Calculated properties

At the r2SCAN-D4//ωB97X-D3(BJ) level, dissociative electron attachment to gas-phase Se(SiH₃)Cl producing SeCl⁻ and SiH₃ (remark: not checked against measurements) shows a 0 K thermochemical limit for the reaction of 0.51 eV.

At the RPBE//r2SCAN+rVV10 level, the reaction SiH2Cl* → SiH2* + Cl* (decomposition of an adsorbed fragment; the group's Cl moves to a surface Ge atom that is three or more bonds from its site, and its Si atom bonds to a surface Ge atom that is two bonds from its site) at the two atoms of one dimer (Ge-SiH2Cl and Ge-Cl) on otherwise clean 1 ML Ge/Si(001)-(2×1) (2.36 nm² simulation cell) (remark: not checked against measurements; a state with two lone dangling bonds may have a lower, spin-polarized form) shows a ΔE_rxn of 0.68 eV.

At the rev-vdW-DF2 level, CH₂CHCC(ads) → CHCHCC(ads) + H(ads) on Si-terminated PtSi(011) (axes b < a < c) (remark: not checked against measurements; the surface itself rearranges) shows an energy of reaction with all species adsorbed separately of -0.29 eV.

At the CCSD(T)//ωB97X-D3(BJ) level, the gas-phase dissociative electron attachment e⁻ + LaH(OMe)2 → La(OMe)2 + H⁻ (remark: not checked against measurements) shows a 0 K thermochemical limit for the reaction of 2.03 eV.

At the ωB97M-V//ωB97X-D3(BJ) level, the unimolecular decomposition of ZrCl₃(NSi₂H₆)(g) to ZrCl₂(NSi₂H₆)(g) and Cl(g) (remark: not checked against measurements) shows a 0 K bond dissociation energy of 4.97 eV.

At the r2SCAN-D4//ωB97X-D3(BJ) level, the precursor complex in the gas-phase ligand metathesis of WBr₅ with BH₃ giving WHBr₄ and BH₂Br (spin doublet) (remark: not checked against measurements; strong spin-orbit coupling is left out) shows a ΔH_298 with respect to the isolated reactants of -38.1 kJ/mol.

At the B2GP-PLYP-D3(BJ)//ωB97X-D3(BJ) level, the gas-phase ion-pair formation e⁻ + In(allyl)Me2 → InMe2⁺ + allyl⁻ + e⁻ (remark: not checked against measurements) shows a 0 K thermochemical limit for the reaction of 7.41 eV.

According to CCSD(T) with measured sublimation enthalpies, the reaction Mo(PhMe)2(g) + 3 (CH3)3CNH2(g) → Mo(s) + 3 CH3C(CH2)CH3(g) + 3 CH3CN(g) + 4 C2H4(g) has a ΔH_298K for the reaction of 5.18 eV.